DFT results

At the optB86b-vdW level, PdRaBr₆ [R3̄m] shows a computed energy band gap of 0.00 eV. According to HSEsol, TiRh7 [Fm-3m] (+1% biaxial strain in the (001) plane) has a computed energy band gap of 0.00 eV. At the DFT-HSE06 level, MgPb2SnTe4 [C2/m] (at 3 GPa) shows a computed energy band gap of 0.54 eV. According to TM, Cd₂KCsAs₂ [C2/m] has a computed energy band gap of 0.00 eV. At the DFT-HSE06 level, Zn₂MgS₂Se [Imm2] (in the CdZn₂S₂Se lattice) shows a computed energy band gap of 3.05 eV. At the DFT-HSE06 level, Ga₅N₃As₂ [R3m] (P = 5 GPa) shows a computed energy band gap of 0.00 eV. At the r²SCAN0 level, Ca₂Sr₂Rb₃CsAs₄ [Fmm2] shows a computed energy band gap of 2.59 eV. According to DFT-PBEsol, NbAg4 [I4/m] (on the lattice of NbPd4) has a computed energy band gap of 0.00 eV.